Formula & Space group & System & Theory & Mg acceptor binding energy measured from the VBM [eV] & Ionization energy of the deepest defect level, measured from the nearer band edge [eV] \\
\hline
Al4Sb2Te2Se & Cc & point defect Mg_Al & r²SCAN+rVV10, against HSE06's band edges & 0.43 & 0.43 \\